First-principles data

DFT-HSE06 run on MgO (Fm-3m), Ti on Mg's site next to a vacancy of O, charge 0, spin 1, about C4v symmetry, nucleus: Mg with 5 O at 2.09 to 2.12 Å, 2.9 Å from the atom with the most spin, mean of 4 alike (remark: the isotropic part lacks core polarization) finished: principal value of A(²⁵Mg) with the lowest magnitude = -1.02 MHz, ²⁵Mg A-tensor eigenvalue ranked second by absolute value = -1.10 MHz, principal value of A(²⁵Mg) with the greatest magnitude = -2.44 MHz
DFT-HSE06 run on gallium(III) nitride, complex formed by a magnesium atom occupying a gallium lattice site and a fluorine interstitial defect, charge -1, spin 1/2, about Cs symmetry, nucleus: Mg with 1 F at 1.85 Å and 3 N at 2.00 to 2.04 Å, part of the defect, 2.88 Å from the atom with the most spin (remark: the isotropic part lacks core polarization) finished: principal value of A(²⁵Mg) with the lowest magnitude = 0.90 MHz, ²⁵Mg A-tensor eigenvalue ranked second by absolute value = 1.50 MHz, principal value of A(²⁵Mg) with the greatest magnitude = 1.54 MHz
DFT-HSE06 run on β-trisilicon tetranitride (P6₃/m, no. 176), complex formed by a magnesium atom occupying a silicon lattice site and an oxygen interstitial defect, charge -1, spin 1/2, about Cs symmetry, nucleus: Mg with 4 N at 1.91 to 2.22 Å and 1 O at 2.25 Å, part of the defect, 2.25 Å from the atom with the most spin (remark: the isotropic part lacks core polarization) finished: principal value of A(²⁵Mg) with the lowest magnitude = 1.99 MHz, ²⁵Mg A-tensor eigenvalue ranked second by absolute value = 2.42 MHz, principal value of A(²⁵Mg) with the greatest magnitude = 2.59 MHz